{"compound": "Sc3GaAl4N8", "space_group": "Cm", "system": "V_N^{×} center (site 2 of 8), 32-atom host supercell", "method": "DFT-PBEsol", "remark": "doubtful", "net spin moment of the cell [μB]": 0.500, "largest spin moment on one atom [μB]": 0.045}
{"compound": "PNO", "space_group": "P32", "system": "Si_P center, 1/18 substitution", "method": "MGGAC", "net spin moment of the cell [μB]": 1.002, "largest spin moment on one atom [μB]": 0.446}
{"compound": "BaSr2O", "space_group": "Fd-3m", "system": "K substituting for Sr, 1 in 16", "method": "DFT-r2SCAN", "remark": "doubtful: the moment doesn't fit the electron count, so bands are partly filled on this k-mesh", "net spin moment of the cell [μB]": 4.551, "largest spin moment on one atom [μB]": 0.210}
{"compound": "rhenium triiodide", "space_group": "P21/m", "system": "W_Re center (7-fold site), 1/6 substitution", "method": "DFT (LDA)", "net spin moment of the cell [μB]": 0.923, "largest spin moment on one atom [μB]": 0.245}